{"formula": "S substituting for Al at the Σ9 (221)[1-10] symmetric tilt grain boundary in CsCl-type NiAl", "case": "substituting for Al 0.3 Å from the boundary plane, one solute atom per 0.74 nm²", "xc": "r2SCAN", "remark": "not checked against measurements", "energy of the segregated solute minus that of the solute on a substitutional site in bulk NiAl [eV]": -1.18}